ordered ZnS<sub>0.25</sub>Se<sub>0.75</sub> (Cm) by PBEsol → average distance from the Zn site to its 4 nearest neighbors 2.413 angstrom